First-principles data

Formula	Symmetry	System	Theory	Result
HfTi₅C₃	No. 157	-	GFN1-xTB (tight binding)	lowest optical-branch frequency at the BZ center (negative for an imaginary mode) 142.3 cm^-1
ditungsten nitride	No. 194	(101̄0) biaxial strain, ε = +3%	HSE06	lowest optical-branch frequency at the BZ center (negative for an imaginary mode) 51.37 cm^-1
In4S4TeSe	Imm2	-	r2SCAN	lowest optical-branch frequency at the BZ center (negative for an imaginary mode) 35.68 cm^-1; relative permittivity εr (electronic contribution, averaged over directions) 4.965; mean long-wavelength refractive index 2.228
Si₇C	No. 38	lattice parameters set to Ge₇C values	r2SCAN	lowest optical-branch frequency at the BZ center (negative for an imaginary mode) 128.3 cm^-1